Simulation summary

ZnMnTe2 (C2/m) was studied in DFT (PBE), where its magnetic moment equals 0.00 μB per atom.

TiCrN2 (P3m1, #156) was studied in DFT (PBE), where its magnetic moment equals 0.55 μB per atom.

Within DFT (PBEsol), TiFeH2 (Cmmm) is found to have a magnetic moment of 0.00 μB per atom.

Y3Fe8Ga3Sn (P63mc) was studied in DFT (PBE), where its magnetic moment equals 0.87 μB per atom.

Within revTPSS, ordered CuCrP0.5As0.5 (P4mm, #99) is found to have a magnetic moment of 0.02 μB per atom.

Within DFT (PBE), CoMo (Pm-3m, #221) is found to have a magnetic moment of 1.07 μB per atom.

Within DFT (PBEsol), Ni3Au (Imm2, #44) (+1% (010) biaxial strain) is found to have a magnetic moment of 0.40 μB per atom. In experiments on unstrained Ni0.75Au0.25 (alloy, Fm-3m), the saturation moment per atom is 0.32 μB (quenched solid solution, from saturation magnetisation extrapolated to 0 K).

Within DFT (PBEsol), Hg4Cr2As3I3 (Pm, #6) (-0.75% (100) biaxial strain) is found to have a magnetic moment of 0.66 μB per atom.